Simulation summary

Within PBEsol, Mg2Al2MnS6 in C2/m is found to have a formation energy per atom of -1.10 eV/atom.
Within AM05, Cu3ZnAl2 in P4/mmm (remark: doubtful: it includes the strain energy of another functional's geometry) is found to have a formation energy per atom of -0.18 eV/atom.
Zr4N4AtI3 in P-1 was studied in rev-vdW-DF2, where its formation energy per atom equals -1.63 eV/atom.
Within r²SCAN+D3(BJ), TiVPtS6 in Cm is found to have a formation energy per atom of -1.01 eV/atom.
MgTl2HfTe4 in P4_2/mcm was studied in r2SCAN, where its formation energy per atom equals -0.61 eV/atom.
LaAu4Al3 in P4/mmm was studied in PET-OMat-S (machine-learned potential), where its formation energy per atom equals -0.58 eV/atom.
Within RPA@PBEsol, TaIrCoZn in F-43m (remark: doubtful: it includes the strain energy of another functional's geometry) is found to have a formation energy per atom of -0.38 eV/atom.
Within SOGGA11, Hf2TiNi4Ge4 in Immm (remark: doubtful: it includes the strain energy of another functional's geometry) is found to have a formation energy per atom of -0.68 eV/atom.
Within SCAN, HfCoNiSi2 in Cccm (remark: doubtful: it includes the strain energy of another functional's geometry) is found to have a formation energy per atom of -0.74 eV/atom.
Within r²SCAN+rVV10, SnPt2S2Se4 in P3m1 is found to have a formation energy per atom of -0.46 eV/atom.
Within RPA@r²SCAN, HfTa2S2Se4 in P3m1 is found to have a formation energy per atom of -1.12 eV/atom.
Within r2SCAN, CoGaAl2 in Cmcm is found to have a formation energy per atom of -0.23 eV/atom.